Calculated properties

crystal, case, functional, remark, result
H-terminated 4H-SiC(11-20), "reaction CH3(g) + H* → CH4(g) (abstraction by a radical) at a surface Si atom, in-plane supercell area 1.07 nm²", rev-vdW-DF2//r2SCAN+rVV10, r2SCAN+rVV10 missed its lab check on barriers, transition-state energy relative to the adsorbed state 0.09 eV; ΔE_TS with reactants at infinite separation as reference -0.06 eV; reverse barrier height with respect to the products in their adsorbed state 0.99 eV; overall energy barrier including desorption (largest rise from any state to a later one) 0.14 eV
"Cu native-oxide surrogate, Cu2O(100) with 5.6 bridging OH per square nanometer", "reaction OH* + BuPO3H2 → O2P(OH)Bu* + H2O (BuPO3H2 = butylphosphonic acid), in-plane cell area 1.43 nm²", HSE06-D3(BJ)//r2SCAN+rVV10, r2SCAN+rVV10 missed its lab check on barriers, ΔE‡ (from the adsorbed state) 0.57 eV; ΔE‡ relative to the separated reactants -1.12 eV
α-cristobalite SiO2(101) with 4.9 Si-H per nm², "reaction SiMe3(NMe2) → SiMe3* + NMe2* (opening one of the surface's Si-O bonds; SiMe3(NMe2) = (dimethylamino)trimethylsilane), 1.63 nm² cell", ωB97M-V//r2SCAN+rVV10, r2SCAN+rVV10 missed its lab check on barriers, ΔE‡ (from the adsorbed state) 1.70 eV; ΔE‡ relative to the separated reactants 1.21 eV
otherwise clean Si(001)-(2×1) with one Sb substituent in the nearest equivalent top site unbonded to the site, "reaction H* + H* → H2(g) (recombinative desorption) at the two atoms of one dimer (Si-H and Si-H), in-plane supercell area 2.36 nm²", r2SCAN+rVV10, this method missed its lab check on barriers, activation energy 2.59 eV; reverse barrier height with respect to the products in their adsorbed state 0.49 eV
a-Al2O3 slab with 7.2 surface OH per nm², "reaction O-H* + InMe3 → O-InMe2* + CH4 (InMe3 = trimethylindium), in-plane cell area 1.11 nm²", HSE06-D3(BJ)//r2SCAN+rVV10, r2SCAN+rVV10 missed its lab check on barriers; includes a surface proton's move; one patch of a glass that a learned potential made; the slab has a lower form, ΔE‡ (from the adsorbed state) 0.54 eV
"Si(100)-(2×1), with one OH and one H on each dimer, and every OH on the same side of the row", "etch step (*Si)2(*SiH)Si(OH) + H2O(g) + H2O(g) → (*Si)2Si(OH)2 + *SiH2 + H2O(g) (H2O breaking the Si-Si dimer bond, with a second H2O as the proton's relay), 1.18 nm² cell", r2SCAN+rVV10, this method missed its lab check on barriers; a higher saddle may lie on the way, ΔE‡ relative to the adsorbed state 1.67 eV; saddle-point energy relative to the separated reactants 0.28 eV; energy barrier of the back reaction from the adsorbed products 1.67 eV
otherwise unpassivated Si(001)-(2×1) with Ge in the topmost layer, "reaction SiHCl* → Si* + HCl(g) (elimination from an adsorbed fragment; the group's Cl leaves with one of its own H atoms) bridging the two atoms of one dimer (Ge and Ge), in-plane supercell area 2.36 nm²", RPBE//r2SCAN+rVV10, not checked against measurements, activation energy 2.10 eV; reverse reaction barrier measured from an intermediate 0.60 eV; overall energy barrier including desorption (largest rise from any state to a later one) 2.10 eV
fluorine-terminated m-ZrO2(-111) with a F surface density of 18.0 nm⁻², "ligand transfer F* + GaCl3 → Cl* + GaFCl2, which hands Cl to a top Zr atom (originally bonded to 5 F and 3 O), 1.33 nm² slab cell", ωB97M-V//r2SCAN+rVV10, "r2SCAN+rVV10 missed its lab check on barriers; a higher saddle may lie on the way; a lower path may exist; other bonds change too; the barrier may be largely the molecule's release from another site; the starting site has a lower form; the surface is metastable, as it has a lower form", ΔE‡ relative to the adsorbed state 0.73 eV; saddle-point energy relative to the separated reactants -0.29 eV; energy barrier of the back reaction from the adsorbed products 0.31 eV; overall barrier including desorption (largest rise from any state to a later one) 1.79 eV